Calculated properties

Task: estimate the PBEsol result for NbWSi in #189.
Answer: formation energy -0.49 eV/atom

Task: estimate the PBE result for Mg2CdZn2O5 in #160.
Answer: formation energy -1.80 eV/atom

Q: What does r2SCAN give for Mg2Hg3O5 in #44 (remark: doubtful)?
A: The formation energy is -1.30 eV/atom.

Q: What does PBE give for Ho2PrCr6Bi6 in #5?
A: The formation energy is 0.06 eV/atom.

Task: estimate the r2SCAN result for a sheet of Zr3TiS8.
Answer: formation energy -1.71 eV/atom

Q: What does PBEsol give for SnSiC2 in P63mc?
A: The formation energy is 0.39 eV/atom.

Q: What does LAK give for VPbO4 in #65 (remark: not the ground state; doubtful: it includes the strain energy of another functional's geometry)?
A: The formation energy is -1.83 eV/atom.

Q: What does LDA give for TaZrC2 in #123?
A: The formation energy is -0.86 eV/atom.

Task: estimate the PBEsol result for HfSnSi2O8 in #47.
Answer: formation energy -2.50 eV/atom

Task: estimate the r2SCAN+rVV10 result for Ga3Al4As7 in R3m (R3m order with 43% unlike pairs) (remark: doubtful: it includes the strain energy of another functional's geometry).
Answer: formation energy -0.52 eV/atom

Task: estimate the LAK result for V4C in #221 (remark: doubtful: it includes the strain energy of another functional's geometry).
Answer: formation energy -0.19 eV/atom

Q: What does PBE give for an ultrathin sheet of GeGaSbTe4?
A: The formation energy is -0.12 eV/atom.

Task: estimate the r2SCAN result for Pb2ZnH6 in I4/mmm.
Answer: formation energy 0.38 eV/atom

Task: estimate the PBEsol result for La2FeAlO6 in R-3 (remark: doubtful: it includes the strain energy of another functional's geometry).
Answer: formation energy -2.87 eV/atom

Task: estimate the PET-OMat-S (machine-learned potential) result for AuInSTe in #24.
Answer: formation energy -0.24 eV/atom

Q: What does PBEsol give for Rh6PbGe in #187 (remark: doubtful: it includes the strain energy of another functional's geometry)?
A: The formation energy is -0.04 eV/atom.

Q: What does PBE+U give for Na2V3SeO8 in R-3m?
A: The formation energy is -2.09 eV/atom.

Task: estimate the PBE+U result for NaV6CuO12 in #3.
Answer: formation energy -2.28 eV/atom

Task: estimate the PBE result for Li7Au2N3 in #166.
Answer: formation energy -0.34 eV/atom

Task: estimate the LDA result for Hf4VTa5Si6 in #143 (remark: doubtful: it includes the strain energy of another functional's geometry).
Answer: formation energy -0.64 eV/atom

Q: What does r2SCAN+D4 give for AuAg3 in #194 (remark: doubtful: it includes the strain energy of another functional's geometry)?
A: The formation energy is -0.05 eV/atom.

Q: What does MACE-MPA-0+D3(BJ) (machine-learned potential) give for HfZrTi2O8 in #35?
A: The formation energy is -3.40 eV/atom.

Q: What does r2SCAN give for K6OBr4 in #167?
A: The formation energy is -1.85 eV/atom.

Q: What does RPBE give for an ultrathin sheet of GaSbSe3 (remark: doubtful: it includes the strain energy of another functional's geometry)?
A: The formation energy is -0.25 eV/atom.

Task: estimate the vdW-DF-cx result for rhombohedral LaGaO3 in #167 (input structure in space group R-3c).
Answer: formation energy -2.93 eV/atom

Q: What does PBEsol give for FeNi2Se4 in #227?
A: The formation energy is -0.30 eV/atom.

Q: What does r2SCAN+rVV10 give for Cr2BiBr2I in #25 (remark: doubtful: it includes the strain energy of another functional's geometry)?
A: The formation energy is -0.64 eV/atom.

Q: What does PBE give for FeIr2Sn7 in Fmm2?
A: The formation energy is -0.16 eV/atom.

Task: estimate the MACE-MPA-0 (machine-learned potential) result for CsSrBr3 in #62.
Answer: formation energy -2.18 eV/atom

Q: What does PBEsol give for AlWCP in P3m1?
A: The formation energy is 0.23 eV/atom.

Q: What does PBE give for In2GaN3 in #6 (remark: doubtful: it includes the strain energy of another functional's geometry)?
A: The formation energy is 0.00 eV/atom.

Q: What does PBEsol give for Hf2Ti5N7 in #12 (C2/m chemical order, 43% hetero-pairs)?
A: The formation energy is -1.94 eV/atom.